Computed values

When BaAuInAs2 in P3m1 (-1.5% uniaxial strain along [0001]) is calculated with optB88-vdW, the atomic volume is 28.8 A^3/atom. We ran GGA-PBE on LaNdH6 in No. 166 (-2% [11-20] uniaxial strain) and found that its cell parameter along the c axis is 18.96 angstrom, its density is 5.930 g/cc, its mean nearest-neighbour distance is 2.334 angstrom, its shortest H nearest-neighbour distance is 2.323 angstrom, its longest center-to-vertex distance in the H coordination polyhedron is 2.767 angstrom and its mean ε_trans is 0.565 %.